Computed values

lone Ta atom on a substrate-free pristine 1T-HfSe$_{2}$ single layer, where it lands, in a periodic sheet of 48 atoms by HSE06+rVV10 on r²SCAN+rVV10 geometries -> highest occupied eigenvalue aligned to the electrostatic vacuum potential on the atom's side -5.28 eV, LUMO energy relative to the vacuum level on the atom's side -4.70 eV
one Sb atom on free-standing 1H-MoS$_{2}$ single layer with one column of S (upper and lower) substituted by O, where it lands, in a periodic sheet of 81 atoms by r²SCAN+rVV10 -> highest occupied eigenvalue aligned to the electrostatic vacuum potential on the atom's side -5.41 eV, LUMO energy relative to the vacuum level on the atom's side -4.46 eV
single ruthenium adatom on suspended monolayer MoS$_{2}$ (1H polytype) without defects, where it lands, in a periodic sheet of 81 atoms by r²SCAN+rVV10 -> highest occupied eigenvalue aligned to the electrostatic vacuum potential on the atom's side -5.23 eV, LUMO energy relative to the vacuum level on the atom's side -4.56 eV
one Li atom on suspended single-layer h-BN with a 21.8° tilt GB made of 5-7 rings, B-B bonded, where it lands from above, in a periodic sheet of 96 atoms by r²SCAN+rVV10 (remark: the cell has a second, opposite boundary) -> highest occupied eigenvalue aligned to the electrostatic vacuum potential on the atom's side -2.78 eV, LUMO energy relative to the vacuum level on the atom's side -1.63 eV
Zr single atom on suspended monolayer h-BN with a single V_N defect, where it lands from above, in a periodic sheet of 71 atoms by HSE06+rVV10 on r²SCAN+rVV10 geometries -> highest occupied eigenvalue aligned to the electrostatic vacuum potential on the atom's side -3.81 eV, LUMO energy relative to the vacuum level on the atom's side -2.66 eV
Cu adatom on free-standing 1H-WS$_{2}$ monolayer with a WS_6 vacancy, one W removed with all six nearest S, where it lands, in a periodic sheet of 74 atoms by r²SCAN+rVV10 -> highest occupied eigenvalue aligned to the electrostatic vacuum potential on the atom's side -5.68 eV, LUMO energy relative to the vacuum level on the atom's side -5.49 eV
one Ag atom on free-standing pristine monolayer InSe, where it lands, in a periodic sheet of 64 atoms by HSE06+rVV10 on r²SCAN+rVV10 geometries (remark: the spin state depends on the k-mesh) -> highest occupied eigenvalue aligned to the electrostatic vacuum potential on the atom's side -4.32 eV, LUMO energy relative to the vacuum level on the atom's side -4.05 eV
one Mg atom on free-standing pristine monolayer 1T-ZrS2, where it lands, in a periodic sheet of 48 atoms by HSE06+rVV10 on r²SCAN+rVV10 geometries (remark: the spin state depends on the k-mesh) -> highest occupied eigenvalue aligned to the electrostatic vacuum potential on the atom's side -4.72 eV, LUMO energy relative to the vacuum level on the atom's side -4.47 eV
free-standing monolayer h-BN with a Stone-Wales defect, in a periodic sheet of 72 atoms by r²SCAN+rVV10 -> highest filled level relative to the vacuum (upper face) -5.66 eV, lowest empty level relative to the vacuum (upper face) -1.74 eV
one Mg atom on free-standing pristine monolayer h-BN, where it lands, in a periodic sheet of 72 atoms by r²SCAN+rVV10 -> highest occupied eigenvalue aligned to the electrostatic vacuum potential on the atom's side -4.76 eV, LUMO energy relative to the vacuum level on the atom's side -1.33 eV
Fe single atom on suspended monolayer h-BN containing a four-atom vacancy cluster (B + 3 nearest neighbours), where it lands, in a periodic sheet of 68 atoms by HSE06+rVV10 on r²SCAN+rVV10 geometries -> highest occupied eigenvalue aligned to the electrostatic vacuum potential on the atom's side -3.86 eV, LUMO energy relative to the vacuum level on the atom's side -2.02 eV
one V atom on free-standing monolayer 1H-MoS2 with two neighbouring S vacancies in the upper face, where it lands from above, in a periodic sheet of 79 atoms by HSE06+rVV10 on r²SCAN+rVV10 geometries -> highest occupied eigenvalue aligned to the electrostatic vacuum potential on the atom's side -5.90 eV, LUMO energy relative to the vacuum level on the atom's side -4.54 eV
single Cr atom on freestanding pristine monolayer GaSe, where it lands, in a periodic sheet of 64 atoms by r²SCAN+rVV10 -> highest occupied eigenvalue aligned to the electrostatic vacuum potential on the atom's side -5.24 eV, LUMO energy relative to the vacuum level on the atom's side -3.59 eV
K single atom on suspended monolayer h-BN with a single V_B defect, where it lands, in a periodic sheet of 71 atoms by r²SCAN+rVV10 -> highest occupied eigenvalue aligned to the electrostatic vacuum potential on the atom's side -4.98 eV, LUMO energy relative to the vacuum level on the atom's side -2.98 eV
Ca single atom on defective free-standing 1H-MoS$_{2}$ monolayer with a four-atom vacancy (1 Mo + 3 neighbouring S) cut from the upper side, where it lands from above, in a periodic sheet of 77 atoms by r²SCAN+rVV10 -> highest occupied eigenvalue aligned to the electrostatic vacuum potential on the atom's side -5.50 eV, LUMO energy relative to the vacuum level on the atom's side -4.91 eV
one Ag atom on a substrate-free 1T-HfS$_{2}$ single layer with an isolated S vacancy in the upper atomic plane of S, where it lands from above, in a periodic sheet of 47 atoms by r²SCAN+rVV10 (remark: the spin state depends on the k-mesh) -> highest occupied eigenvalue aligned to the electrostatic vacuum potential on the atom's side -4.98 eV, LUMO energy relative to the vacuum level on the atom's side -4.86 eV
one Ga atom on free-standing pristine monolayer GaSe, where it lands, in a periodic sheet of 64 atoms by r²SCAN+rVV10 -> highest occupied eigenvalue aligned to the electrostatic vacuum potential on the atom's side -3.82 eV, LUMO energy relative to the vacuum level on the atom's side -3.43 eV
one Fe atom on a free-standing trigonal-prismatic (1H) MoSe$_{2}$ monolayer missing one Se atom from its upper face, where it lands from above, in a periodic sheet of 80 atoms by r²SCAN+rVV10 -> highest occupied eigenvalue aligned to the electrostatic vacuum potential on the atom's side -4.73 eV, LUMO energy relative to the vacuum level on the atom's side -4.33 eV
Cu adatom on a free-standing 1H-MoS$_{2}$ monolayer with a single top-side S vacancy, biaxially stretched by 2%, where it lands from above, in a periodic sheet of 80 atoms by HSE06+rVV10 on r²SCAN+rVV10 geometries -> highest occupied eigenvalue aligned to the electrostatic vacuum potential on the atom's side -5.77 eV, LUMO energy relative to the vacuum level on the atom's side -4.87 eV
Mo single atom on suspended monolayer h-BN with a single V_B defect, where it lands, in a periodic sheet of 71 atoms by HSE06+rVV10 on r²SCAN+rVV10 geometries -> highest occupied eigenvalue aligned to the electrostatic vacuum potential on the atom's side -4.88 eV, LUMO energy relative to the vacuum level on the atom's side -1.81 eV
Sr single atom on defective free-standing 1H-MoS$_{2}$ monolayer with a four-atom vacancy (1 Mo + 3 neighbouring S) cut from the upper side, where it lands from above, in a periodic sheet of 77 atoms by r²SCAN+rVV10 -> highest occupied eigenvalue aligned to the electrostatic vacuum potential on the atom's side -4.66 eV, LUMO energy relative to the vacuum level on the atom's side -4.19 eV
one Sc atom adsorbed on free-standing monolayer h-BN perforated by a six-atom (one-ring) hole, where it lands, in a periodic sheet of 66 atoms by HSE06+rVV10 on r²SCAN+rVV10 geometries -> highest occupied eigenvalue aligned to the electrostatic vacuum potential on the atom's side -5.26 eV, LUMO energy relative to the vacuum level on the atom's side -2.97 eV
one Al atom on free-standing monolayer 1H-MoS2 with two S vacancies, one in each face and as close as they can be, at 6% biaxial tension, where it lands, in a periodic sheet of 79 atoms by HSE06+rVV10 on r²SCAN+rVV10 geometries -> highest occupied eigenvalue aligned to the electrostatic vacuum potential on the atom's side -6.00 eV, LUMO energy relative to the vacuum level on the atom's side -5.36 eV
one Au atom on free-standing monolayer 1H-WS2 with two neighbouring S vacancies in the upper face, where it lands from above, in a periodic sheet of 79 atoms by HSE06+rVV10 on r²SCAN+rVV10 geometries -> highest occupied eigenvalue aligned to the electrostatic vacuum potential on the atom's side -5.09 eV, LUMO energy relative to the vacuum level on the atom's side -4.36 eV
1T-ZrS$_{2}$ monolayer, free-standing, with adjacent upper-face and lower-face S vacancies at minimum separation and one Li atom, where it lands, in a periodic sheet of 46 atoms by r²SCAN+rVV10 (remark: the spin state depends on the k-mesh) -> highest occupied eigenvalue aligned to the electrostatic vacuum potential on the atom's side -4.76 eV, LUMO energy relative to the vacuum level on the atom's side -4.63 eV
Ru single atom on suspended monolayer h-BN with a single V_N defect, where it lands from above, in a periodic sheet of 71 atoms by r²SCAN+rVV10 -> highest occupied eigenvalue aligned to the electrostatic vacuum potential on the atom's side -4.53 eV, LUMO energy relative to the vacuum level on the atom's side -3.46 eV
Mn adatom on free-standing 1H-WSe$_{2}$ monolayer with a WSe_6 vacancy, one W removed with all six nearest Se, where it lands, in a periodic sheet of 74 atoms by r²SCAN+rVV10 -> highest occupied eigenvalue aligned to the electrostatic vacuum potential on the atom's side -5.20 eV, LUMO energy relative to the vacuum level on the atom's side -5.06 eV
one Al atom on free-standing single-layer h-BN with a tetravacancy (one N and its three neighbours) where O replaces each of the 6 rim atoms, where it lands, in a periodic sheet of 68 atoms by HSE06+rVV10 on r²SCAN+rVV10 geometries -> highest occupied eigenvalue aligned to the electrostatic vacuum potential on the atom's side -2.68 eV, LUMO energy relative to the vacuum level on the atom's side -1.45 eV
one Mo atom on a substrate-free 1T-ZrS$_{2}$ single layer with an isolated S vacancy in the upper atomic plane of S, where it lands from above, in a periodic sheet of 47 atoms by HSE06+rVV10 on r²SCAN+rVV10 geometries -> highest occupied eigenvalue aligned to the electrostatic vacuum potential on the atom's side -5.68 eV, LUMO energy relative to the vacuum level on the atom's side -4.65 eV
Nb single atom on defective free-standing 1H-MoS$_{2}$ monolayer with a four-atom vacancy (1 Mo + 3 neighbouring S) cut from the upper side, where it lands from above, in a periodic sheet of 77 atoms by r²SCAN+rVV10 -> highest occupied eigenvalue aligned to the electrostatic vacuum potential on the atom's side -5.72 eV, LUMO energy relative to the vacuum level on the atom's side -5.26 eV
one Ga atom on free-standing monolayer 1H-MoSe2 with two neighbouring empty Se columns, where it lands, in a periodic sheet of 77 atoms by r²SCAN+rVV10 -> highest occupied eigenvalue aligned to the electrostatic vacuum potential on the atom's side -5.26 eV, LUMO energy relative to the vacuum level on the atom's side -4.73 eV
Ru/GaSe monolayer with one upper-face Se monovacancy (one Ru atom, no substrate), where it lands from above, in a periodic sheet of 63 atoms by r²SCAN+rVV10 -> highest occupied eigenvalue aligned to the electrostatic vacuum potential on the atom's side -5.72 eV, LUMO energy relative to the vacuum level on the atom's side -4.48 eV